Computed values

Task: estimate the HSE06 result for N on O's site in amorphous Ga-Zn oxide (Ga:Zn = 5:1) (at an O site originally bonded to Ga at 1.90 Å, Ga at 1.92 Å, Zn at 2.01 Å, Zn at 2.12 Å) (remark: a learned potential made the glass; not checked against measurements, and a related check on crystals missed; a single hole may be bound too weakly; one site in one model).
Answer: U_eff -0.41 eV

Task: estimate the HISS result for interstitial O near the interface of amorphous HfO2 on amorphous In3GaZn2O8 (5.9 Å into the amorphous HfO2 from interface 1, bonded to 2 Hf + 1 O at charge +2, bonded to 3 Hf at charge -2) (remark: one site in one model; includes a wider rearrangement of the stack; the defect moves or rebonds away from this site; not converged with the cell's size; the same calculation in HSE06 missed its lab check).
Answer: effective electron correlation energy, U_eff, of the defect in charge state +1 -3.74 eV and effective electron correlation energy, U_eff, of the defect in charge state -1 -0.72 eV